DFT results

Hf4Se3S5 in Cm, monoclinic was studied in PBE+D3(BJ), where its enthalpy of formation equals -1.56 eV per atom.